Simulation summary

SiO2 (amorphous, dried, strained and exposed Si, free OH: 1.4/nm²), O atom (bonded to H and O, and to Si of the surface; donating an H bond to O) of intact adsorbed H2O2, coverage 0.69 per nm² | r2SCAN ΔSCF on r2SCAN+rVV10 geometries (remark: its lab check passed, but had no case like this; one small patch, and a learned potential made the glass; the surface is metastable, as it has a lower form) | initial-state part of the O 1s shift (relative to the substrate's own line): 3.40 eV
bare α-Al2O3(0001), O atom (bonded to C, and to Al of the surface; one of 2 alike) of intact adsorbed CoCp(CO)2, coverage 0.73 per nm² | r2SCAN ΔSCF on r2SCAN+rVV10 geometries (remark: not checked against measurements) | initial-state part of the O 1s shift (relative to O bonded to C in gaseous CoCp(CO)2): 1.71 eV